## HfNbNi6 (P-6m2)
r²SCAN results
interband ε2 (3 eV): 17
interband ε2 (5 eV): 9.8

## C7H10AgN3O3 (P-1)
r2SCAN+rVV10 results
theoretical least direct gap: 2.65 eV

## C<sub>11</sub>H<sub>10</sub>N<sub>2</sub> (P-1, #2)
r2SCAN+rVV10 results
elastic constant (C45): -2.0 GPa
elastic constant (C46): 1.6 GPa
elastic constant (C56): -0.7 GPa

## ScNi<sub>6</sub>B<sub>4</sub> (I-42m, #121)
r²SCAN results
reflectance (450 nm): 48 %
reflectance (550 nm): 54 %
reflectance (633 nm): 61 %
reflectance (650 nm): 62 %